compound; space group; case; theory; remark; result
Ti₃HfSi₄; Pmmm; -; PET-OMat-S (machine-learned potential); -; ΔH_f -0.50 eV/atom
AlBN₂; P6̄m2; -; rSCAN; doubtful: it includes the strain energy of another functional's geometry; ΔH_f -0.60 eV/atom
Fe; I4/mmm; +1.2% uniaxial strain along [001]; EAM (force field); -; highest Gamma-point phonon wavenumber of the calculated cell 252.7 1/cm
Ni₆PtFe; P4/mmm; -; DFT-PBEsol; -; "unit-cell parameter a 3.552 Å; unit-cell parameter c 7.063 Å; density ρ 11.24 g cm⁻³; mean distance to the closest neighbouring atom 2.466 Å"